GGA-PBEsol gives ScZrRuIr (space group F-43m) a mean density of states in a window of roughly ±0.4 eV centred on E_F of 0.332 states/eV per atom.